Simulation summary

Within GGA-PBEsol, Ag2H6P2IBr in Pm, No. 6 is found to have a minimum optical phonon frequency ω_min at the Γ point (imaginary modes negative) of 23.03 cm⁻¹, a relative permittivity ε_r (electronic contribution, averaged over directions) of 4.509 and a long-wavelength index of refraction (isotropic average) of 2.123. In5GaS8 in I-4 was studied in HISS, where its computed energy band gap equals 0.00 eV. Within DD-RSH-CAM, AsP3O4F4 in P1, No. 1 is found to have a computed minimum direct band gap of 7.556 eV. Within HISS, Al3Ni in Pmmm, No. 47 is found to have a density of electronic states g(E) within roughly 0.2 eV on either side of the Fermi level of 0.317 states/eV per atom. Within TASK, CsGaPH in P3m1 is found to have a computed energy band gap of 2.67 eV. Cs2AgRhF6 in Fm-3m was studied in r²SCAN-L, where its volume per atom equals 17.3 Å³/atom. Ga2Fe2YC in P4/mmm, No. 123 was studied in HSE06, where its density of electronic states g(E) within roughly 0.2 eV on either side of the Fermi level equals 0.272 states/eV per atom, its modulus of rigidity (Hill average) equals 119.5 GPa, its Hill-averaged Young's modulus equals 289.4 GPa, its C11 equals 359.2 GPa, its C12 equals 124.0 GPa and its C13 equals 84.08 GPa. omega-Fe in P6/mmm was studied in r²SCAN-L, where its net spin moment equals 2.65 Bohr magnetons per atom. In experiments on Fe (α, bcc, Im-3m), the saturation moment per atom is 2.216 μB. Within HLE17, BaAs2Sb in C2/m, No. 12 is found to have a hole effective mass (harmonic mean over directions) of 1.071 m0. Within GGA-PBEsol, Al4PAs2Sb in R3m, No. 160 is found to have a bulk modulus K of 69 GPa. ZnSiAs2 in R3m, No. 160 (+2% (11-20) biaxial strain) was studied in SCAN, where its computed energy band gap equals 0.00 eV. When unstrained ZnSiAs2 (chalcopyrite, I-42d) is measured, the band gap is 1.7 eV (300 K, direct). Within GGA-PBEsol, Hf2ZrIr6Pt3 in C2/m (-0.75% biaxial strain in the (001) plane) (remark: without LO-TO splitting) is found to have a highest optical phonon frequency at Γ of 223 cm⁻¹. Within PBEsol on HSE06 bands with spin–orbit coupling, AlInSc2N4 in C2/m, No. 12 (ε_[100] = -1.6%, uniaxial) (remark: doubtful) is found to have a directionally averaged hole mobility at 300 K of 80.96 cm²/(V s) and an average hole mobility perpendicular to the stress at 300 K of 37.45 cm²/(V s). Within r²SCAN, BiSrRbBr6 in P312, No. 149 is found to have a volumetric mass density of 3.804 g/cm³, an average nearest-neighbour interatomic distance of 2.964 Å, an a of 7.709 Å, a lattice constant c of 7.306 Å and a mean distance d_avg of the 6 nearest atoms from the Rb site of 3.462 Å. Mg4S2SeTe in Cm, No. 8 was studied in r²SCAN, where its low-frequency dielectric constant equals 6.9. VZnAgO4 in I-4, No. 82 (+1.6% (100) biaxial strain) was studied in HSE06, where its minimum optical phonon frequency ω_min at the Γ point (imaginary modes negative) equals 58.04 cm⁻¹. Cs3RbCu2P2 in Pm was studied in GGA-PBEsol, where its hole effective mass (harmonic mean over directions) equals 0.944 m0, its modulus of rigidity (Hill average) equals 7.14 GPa, its Hill-averaged Young's modulus equals 19.17 GPa, its highest Γ-point phonon frequency of the simulation cell equals 347.4 cm⁻¹, its Poisson's ratio (Voigt–Reuss–Hill average) equals 0.343 and its longitudinal sound speed in the polycrystalline material equals 2.557 km s⁻¹. Zn3MgS2Te2 in C2, No. 5 (ε_[100] = -1.6%, uniaxial) was studied in PET-OMat-S (machine-learned potential), where its volume per atom equals 25.2 Å³/atom. Within r²SCAN, Ga3Au2Y in P6/mmm, No. 191 is found to have a density of electronic states g(E) within roughly 0.2 eV on either side of the Fermi level of 0.277 states/eV per atom, a direction-averaged Drude plasma frequency of 6.172 eV, an in-plane Drude plasma frequency of 6.111 eV, a c-axis Drude plasma frequency of 6.291 eV, a product of resistivity and electron mean free path, averaged over directions of 13.41 10⁻¹⁶ Ω m² and a product of resistivity and electron mean free path in the ab plane of 13.23 10⁻¹⁶ Ω m². Within r²SCAN, FrNa2AsSe4 in I-42m (on the lattice of FrNa2AsS4) is found to have a relative permittivity ε_r (electronic contribution, averaged over directions) of 4.460 and a long-wavelength index of refraction (isotropic average) of 2.112. delafossite CuAlO2 in R-3m was studied in GGA-PBEsol, where its average lattice thermal conductivity at 300 K equals 60.83 W m-1 K-1, its phonon thermal conductivity perpendicular to the c-axis at 300 K equals 55.27 W m-1 K-1, its κ_L,c(300 K) equals 71.95 W m-1 K-1 and its lattice thermal conductivity (κ_xx + κ_yy + κ_zz)/3 at 300 K with one isotope per element equals 61.67 W m-1 K-1. Experimentally, CuAlO2 (R-3m) has a thermal conductivity of 3.5 W/(m K) (delafossite, 298 K) and a thermal conductivity of 3.5 W/(m K) (delafossite, 298 K, bulk material). Within WC, PtPdNb in I4mm, No. 107 is found to have a density of electronic states g(E) within roughly 0.2 eV on either side of the Fermi level of 0.550 states/eV per atom and an average electron speed at the Fermi level of 4.013 10⁵ m/s. Sr2PbGe3Sb3As in Cm was studied in HSE06 (remark: doubtful: it includes the strain energy of another functional's geometry), where its excess enthalpy over a mechanical mixture of Cm Sr2Ge4Sb3As and Cm Sr2Pb4Sb3As equals 24.79 meV/atom. SnHgCu2SeTe3 in Cm, No. 8 was studied in r²SCAN, where its Debye temperature from elastic constants equals 192.7 K.